Computed values

cubic Ir6Ba5O18 (Im-3)
functional: r2SCAN
theoretical energy band gap: 0.00 eV

Cu7Ag (Fm-3m)
functional: r2SCAN
theoretical energy band gap: 0.00 eV

KLiS (P4/nmm)
functional: HSE06 with spin-orbit coupling
theoretical energy band gap: 4.13 eV

orthorhombic AgSbSiO5 (Pnna)
functional: r2SCAN0
theoretical energy band gap: 4.84 eV